First-principles data

attack by HF(aq) on the SiON model cluster SiF3-OSi(NH2)3 with rupture of the Si–O bond, 3 extra explicit H2O, [etchant] = 1 M, associative pathway
functional: B3LYP-D4/C-PCM
remark: this method missed its lab check
free energy difference at 25 °C between the two points that fix the ωB97M-V barrier (upper minus lower): 32.8 kJ/mol

the aqueous cleavage of the Si-N bond of Si(OH)3-N(SiH3)2 (a cluster model of silicon nitride) by H2O2 (keeping its O-O bond), 3 further explicit waters, etchant at 1 mol/L, associative path
functional: B3LYP-D4/C-PCM
remark: this method missed its lab check; ωB97M-V's Si-N barriers are far below those from measured etch rates
free energy difference at 25 °C between the two points that fix the ωB97M-V barrier (upper minus lower): 107.3 kJ/mol

the aqueous cleavage of the Si-Si bond of SiF3-SiH2F (a cluster model of silicon) by F⁻, 3 further explicit waters, etchant at 1 mol/L, associative path
functional: B3LYP-D4/C-PCM
remark: this method missed its lab check; rough, as its top isn't a saddle
free energy difference at 25 °C between the two points that fix the ωB97M-V barrier (upper minus lower): 92.7 kJ/mol

aq. Cl2 oxidation of Ga(OH)2(H2O)-AsH2 (Ga-As bond, GaAs cluster model), 3 additional explicit water molecules, 1 M etchant, stepwise oxidation
functional: B3LYP-D4/C-PCM
remark: this method missed its lab check; rough, as its top isn't a saddle; the metal has fewer neighbors than in many solids, so may react far more easily than its film; the metal may hold too few waters; ωB97M-V's barriers on metals are below measured ones
free energy difference at 25 °C between the two points that fix the ωB97M-V barrier (upper minus lower): -8.3 kJ/mol

the aqueous oxidation of the Si-Si bond of Si(OH)3-Si(SiH3)3 (a cluster model of silicon) by H2O2, 3 further explicit waters, etchant at 1 mol/L, multistep oxidation
functional: B3LYP-D4/C-PCM
remark: this method missed its lab check
free energy difference at 25 °C between the two points that fix the ωB97M-V barrier (upper minus lower): 86.1 kJ/mol

aqueous cleavage of the Si-P bond of SiF3-PH2 (a cluster model of phosphorus-doped silicon) by F⁻, 3 extra explicit H2O, [etchant] = 1 M, associative pathway
functional: B3LYP-D4/C-PCM
remark: this method missed its lab check
free energy difference at 25 °C between the two points that fix the ωB97M-V barrier (upper minus lower): 53.5 kJ/mol

rupture of the Si–O linkage of Si(CH2CH2CF3)(CH3)2–OSiH3 by aqueous F⁻, as a cluster model of a silylated oxide or low-k film, 3 extra explicit H2O, [etchant] = 1 M, associative pathway
functional: B3LYP-D4/C-PCM
remark: this method missed its lab check
free energy difference at 25 °C between the two points that fix the ωB97M-V barrier (upper minus lower): 98.4 kJ/mol

the aqueous cleavage of the Ge-O bond of Ge(OH)3-OGe(OH)3 (a cluster model of GeO2) by OH⁻, 1 further explicit water, etchant at 1 mol/L, associative path
functional: B3LYP-D4/C-PCM
remark: this method missed its lab check; with so few waters the barrier may be far off
free energy difference at 25 °C between the two points that fix the ωB97M-V barrier (upper minus lower): 30.3 kJ/mol